With harmonic transition-state theory on optB88-vdW//rev-vdW-DF2, we obtain for the reaction Ru(C6H6)(chd)* → Ru(cyclo[CH2CHCHCHCHCH])(C6H6)* + H* on Ru(10-15) precovered with 5.9 CO per nm² (1.69 nm² cell, chd: 1,3-cyclohexadiene) (remark: the same calculation in rev-vdW-DF2 missed its lab check on clean surfaces' barriers; an adsorbate's ring lies on the surface, and has nearly left its metal; may be too fast, as any rise to the separated fragments isn't counted) a decadic logarithm of the forward rate coefficient in s⁻¹ at 200 °C of 7.2, a decadic logarithm of the forward rate coefficient in s⁻¹ at 300 °C of 8.1 and a decadic logarithm of the forward rate coefficient in s⁻¹ at 400 °C of 8.8.
With harmonic transition-state theory on optB88-vdW//rev-vdW-DF2, we obtain for the reaction Rh(CH2CHCH2)3* → Rh(CH2CHCH2)2(CH2CHCH)* + H* on Rh(111) precovered with 10.2 O per nm² (1.57 nm² cell) (remark: the same calculation in rev-vdW-DF2 missed its lab check on clean surfaces' barriers; an adsorbed state may be short-lived; may be too fast, as any rise to the separated fragments isn't counted) a decadic logarithm of the forward rate coefficient in s⁻¹ at 200 °C of 5.7, a decadic logarithm of the forward rate coefficient in s⁻¹ at 300 °C of 7.0 and a decadic logarithm of the forward rate coefficient in s⁻¹ at 400 °C of 7.9.
With harmonic transition-state theory on optB88-vdW//rev-vdW-DF2, we obtain for the reaction Ru(EtCp)2* → Ru(cyclo[C(CHCH3)CHCHCHCH])(EtCp)* + H* on Al-terminated RuAl(100) precovered with 2.5 CH3 per nm² (in-plane cell area 1.61 nm²) (remark: the same calculation in rev-vdW-DF2 missed its lab check on clean surfaces' barriers; may be too fast, as any rise to the separated fragments isn't counted) a decadic logarithm of the forward rate coefficient in s⁻¹ at 200 °C of -0.8, a decadic logarithm of the forward rate coefficient in s⁻¹ at 300 °C of 1.5 and a decadic logarithm of the forward rate coefficient in s⁻¹ at 400 °C of 3.2.
Calculations on the reaction Si2Cl6* → SiCl2SiCl3* + Cl* on Si-terminated NbSi2(10-12) precovered with 6.5 CH3 per nm² (1.53 nm² cell) with harmonic transition-state theory on rev-vdW-DF2 (remark: this method missed its lab check on clean surfaces' barriers; the surface itself rearranges; the layer rearranges into a higher form than its reference, and a lower one may exist; may include a further rebuilding of the surface; no saddle, and the path may rise further; may be too fast, as any rise to the separated fragments isn't counted) yield a decadic logarithm of the forward rate coefficient in s⁻¹ at 200 °C of -6.2, a decadic logarithm of the forward rate coefficient in s⁻¹ at 300 °C of -3.2 and a decadic logarithm of the forward rate coefficient in s⁻¹ at 400 °C of -1.0.
With harmonic transition-state theory on rev-vdW-DF2, we obtain for the reaction H2* + Cl* → HCl* + H* on Al/Cu-terminated η2-CuAl(001) (axes b < c < a) (remark: this method missed its lab check on barriers) a base-10 logarithm of the per-site forward rate constant in s⁻¹ at 200 °C and unit coverages of -7.7, a base-10 logarithm of the per-site forward rate constant in s⁻¹ at 300 °C and unit coverages of -4.5, a base-10 logarithm of the per-site forward rate constant in s⁻¹ at 400 °C and unit coverages of -2.2 and a common logarithm of the rate constant of the back reaction in s⁻¹ per site, at 300 °C and unit coverages of 8.7.
Calculations on the reaction Sc(Me-amd)Cp2* → Sc(cyclo[CCHCHCHCH])(Me-amd)(Cp)* + H* on Al/Sc-terminated Al3Sc(111) precovered with 15.3 Al per nm² (2.03 nm² cell, Me-amd: N,N'-dimethylacetamidinate) with harmonic transition-state theory on RPBE//rev-vdW-DF2 (remark: the surface itself rearranges; the layer rearranges into a higher form than its reference, and a lower one may exist; the barrier may be too low, as DFT didn't follow the whole path; only an estimate, as no saddle converged; may be too fast, as any rise to the separated fragments isn't counted; the reactant is unbound in this method, so this means little) yield a decadic logarithm of the forward rate coefficient in s⁻¹ at 200 °C of 0.8, a decadic logarithm of the forward rate coefficient in s⁻¹ at 300 °C of 2.7 and a decadic logarithm of the forward rate coefficient in s⁻¹ at 400 °C of 3.9.
With harmonic transition-state theory on rev-vdW-DF2, we obtain for HCOOH* → COOH* + H* on Ir(111) precovered with 2.9 CH2CHCH2/nm² (in-plane cell area 1.03 nm²) (remark: this method missed its lab check on clean surfaces' barriers) a decadic logarithm of the forward rate coefficient in s⁻¹ at 200 °C of 5.1, a decadic logarithm of the forward rate coefficient in s⁻¹ at 300 °C of 6.3, a decadic logarithm of the forward rate coefficient in s⁻¹ at 400 °C of 7.1 and a common logarithm of the rate constant of the back reaction in s⁻¹ per site, at 300 °C and unit coverages of 0.0.
Calculations on the reaction Co(acac)3* → Co(CH3C(O)CHC(CH2)O)(acac)2* + H* on Co/Si-terminated CoSi(100) precovered with 10.2 H per nm² (1.56 nm² cell, acac: acetylacetonate) with harmonic transition-state theory on RPBE//rev-vdW-DF2 (remark: may be too fast, as any rise to the separated fragments isn't counted; the reactant is unbound in this method, so this means little) yield a decadic logarithm of the forward rate coefficient in s⁻¹ at 200 °C of -25.0, a decadic logarithm of the forward rate coefficient in s⁻¹ at 300 °C of -19.0 and a decadic logarithm of the forward rate coefficient in s⁻¹ at 400 °C of -14.7.
Calculations on the reaction MoO2(acac)2* → MoO2(CH3C(O)CC(CH3)O)(acac)* + H* on Mo(110) precovered with 5.7 CH3 per nm² (1.75 nm² cell, acac: acetylacetonate) with harmonic transition-state theory on optB88-vdW//rev-vdW-DF2 (remark: the same calculation in rev-vdW-DF2 missed its lab check on clean surfaces' barriers; may be too fast, as any rise to the separated fragments isn't counted) yield a decadic logarithm of the forward rate coefficient in s⁻¹ at 200 °C of 6.9, a decadic logarithm of the forward rate coefficient in s⁻¹ at 300 °C of 8.0, a decadic logarithm of the forward rate coefficient in s⁻¹ at 400 °C of 8.8 and a decadic logarithm of the reactive sticking coefficient at 300 °C in the absence of blocking by the layer of 0.0.
With harmonic transition-state theory on rev-vdW-DF2, we obtain for adsorbed CHCHCHCHC → adsorbed CCHCHCHC + adsorbed H on θ-CuAl2(101) with Al/Cu termination (remark: this method missed its lab check on barriers; the surface itself rearranges) a decadic logarithm of the forward rate coefficient in s⁻¹ at 200 °C of 0.8, a decadic logarithm of the forward rate coefficient in s⁻¹ at 300 °C of 2.9, a decadic logarithm of the forward rate coefficient in s⁻¹ at 400 °C of 4.5 and a common logarithm of the rate constant of the back reaction in s⁻¹ per site, at 300 °C and unit coverages of 5.7.
With harmonic transition-state theory on RPBE//rev-vdW-DF2, we obtain for loss of one F atom from adsorbed Al(C2H5)F2 to the surface, forming Al(C2H5)F* and F*, on Al-terminated NiAl(100) a decadic logarithm of the forward rate coefficient in s⁻¹ at 200 °C of 9.6, a decadic logarithm of the forward rate coefficient in s⁻¹ at 300 °C of 10.2, a decadic logarithm of the forward rate coefficient in s⁻¹ at 400 °C of 10.6, a common logarithm of the rate constant of the back reaction in s⁻¹ per site, at 300 °C and unit coverages of 8.9 and a reactive sticking coefficient at 300 °C (log10) of 0.0.
With harmonic transition-state theory on RPBE//rev-vdW-DF2, we obtain for the reaction CH2C(O)CHCHCHC* + O* → CH2C(O)CCHCHC* + OH* on Pt(111) a base-10 logarithm of the per-site forward rate constant in s⁻¹ at 200 °C and unit coverages of 5.5, a base-10 logarithm of the per-site forward rate constant in s⁻¹ at 300 °C and unit coverages of 6.9, a base-10 logarithm of the per-site forward rate constant in s⁻¹ at 400 °C and unit coverages of 7.9 and a common logarithm of the rate constant of the back reaction in s⁻¹ per site, at 300 °C and unit coverages of 4.7.
Calculations on the reaction Si2H6* + F* → SiH3SiH2* + HF* on Si/Ti-terminated C54-TiSi2(131) (axes a < b < c) with harmonic transition-state theory on RPBE//rev-vdW-DF2 yield a base-10 logarithm of the per-site forward rate constant in s⁻¹ at 200 °C and unit coverages of -9.1, a base-10 logarithm of the per-site forward rate constant in s⁻¹ at 300 °C and unit coverages of -5.3 and a base-10 logarithm of the per-site forward rate constant in s⁻¹ at 400 °C and unit coverages of -2.6.
Calculations on the reaction Ti(cyclo[CCHCHCHCH])(N(CH3)2)3* → Ti(N(CH3)2)3* + cyclo[CCHCHCHCH]* on Si-terminated TiSi(210) (axes b < c < a) with harmonic transition-state theory on r²SCAN+rVV10//rev-vdW-DF2 (remark: the same calculation in rev-vdW-DF2 missed its lab check on barriers; an adsorbate's ring lies on the surface, and has nearly left its metal) yield a decadic logarithm of the forward rate coefficient in s⁻¹ at 200 °C of 1.5, a decadic logarithm of the forward rate coefficient in s⁻¹ at 300 °C of 3.3 and a decadic logarithm of the forward rate coefficient in s⁻¹ at 400 °C of 4.6.
With harmonic transition-state theory on optB88-vdW//rev-vdW-DF2, we obtain for the SiH3Cl* → SiH3* + Cl* step on Si-terminated t-MoSi2(112) at a C6H6 precoverage of 1.8 nm⁻² (in-plane cell area 1.65 nm²) (remark: the same calculation in rev-vdW-DF2 missed its lab check on clean surfaces' barriers) a decadic logarithm of the forward rate coefficient in s⁻¹ at 200 °C of 4.1, a decadic logarithm of the forward rate coefficient in s⁻¹ at 300 °C of 5.3, a decadic logarithm of the forward rate coefficient in s⁻¹ at 400 °C of 6.2 and a decadic logarithm of the reactive sticking coefficient at 300 °C in the absence of blocking by the layer of -5.1.
Calculations on the reaction SiHI* → SiH* + I* on Co/Si-terminated CoSi2(110) with harmonic transition-state theory on RPBE//rev-vdW-DF2 yield a decadic logarithm of the forward rate coefficient in s⁻¹ at 200 °C of 11.9, a decadic logarithm of the forward rate coefficient in s⁻¹ at 300 °C of 12.0, a decadic logarithm of the forward rate coefficient in s⁻¹ at 400 °C of 12.1 and a common logarithm of the rate constant of the back reaction in s⁻¹ per site, at 300 °C and unit coverages of 5.5.
Calculations on Rh(CH2CHCH2)(CO)2* dissociation to Rh(CH2CHCH2)(CO)* and CO* on Al–Rh-terminated RhAl(110) with an adlayer of 15.8 Al atoms nm⁻² (in-plane cell area 1.01 nm²) with harmonic transition-state theory on rev-vdW-DF2 (remark: this method missed its lab check on clean surfaces' barriers; the surface itself rearranges; may be too fast, as any rise to the separated fragments isn't counted) yield a decadic logarithm of the forward rate coefficient in s⁻¹ at 200 °C of 7.0, a decadic logarithm of the forward rate coefficient in s⁻¹ at 300 °C of 8.0, a decadic logarithm of the forward rate coefficient in s⁻¹ at 400 °C of 8.7 and a reactive sticking coefficient at 300 °C (log10) of 0.0.
Calculations on C2* decomposition to 2 C* over Ti5Si3(0001) with mixed Si–Ti termination with harmonic transition-state theory on r²SCAN+rVV10//rev-vdW-DF2 (remark: the same calculation in rev-vdW-DF2 missed its lab check on barriers; run without spin, with rev-vdW-DF2's change with spin added; the program warned about an electronic state; an adsorbed atom has sunk below the surface) yield a decadic logarithm of the forward rate coefficient in s⁻¹ at 200 °C of 8.8, a decadic logarithm of the forward rate coefficient in s⁻¹ at 300 °C of 9.6, a decadic logarithm of the forward rate coefficient in s⁻¹ at 400 °C of 10.1 and a common logarithm of the rate constant of the back reaction in s⁻¹ per site, at 300 °C and unit coverages of -23.5.
Calculations on the reaction Al(N(CH3)2)3* + ZrCp2Cl2* → Al(N(CH3)2)3Cl* + ZrCp2Cl* on Al-terminated D023-ZrAl3(110) with harmonic transition-state theory on RPBE//rev-vdW-DF2 yield a base-10 logarithm of the per-site forward rate constant in s⁻¹ at 200 °C and unit coverages of -6.5, a base-10 logarithm of the per-site forward rate constant in s⁻¹ at 300 °C and unit coverages of -3.2, a base-10 logarithm of the per-site forward rate constant in s⁻¹ at 400 °C and unit coverages of -0.9 and a common logarithm of the rate constant of the back reaction in s⁻¹ per site, at 300 °C and unit coverages of 1.2.
With harmonic transition-state theory on optB88-vdW//rev-vdW-DF2, we obtain for the reaction Zr(N(CH3)2)3(Cp)* → Zr(N(CH3)2)2(Cp)* + N(CH3)2* on Si-terminated ZrSi2(021) (axes c < a < b) (remark: the same calculation in rev-vdW-DF2 missed its lab check on barriers) a decadic logarithm of the forward rate coefficient in s⁻¹ at 200 °C of 8.0, a decadic logarithm of the forward rate coefficient in s⁻¹ at 300 °C of 8.8, a decadic logarithm of the forward rate coefficient in s⁻¹ at 400 °C of 9.3, a common logarithm of the rate constant of the back reaction in s⁻¹ per site, at 300 °C and unit coverages of -5.3 and a reactive sticking coefficient at 300 °C (log10) of -0.1.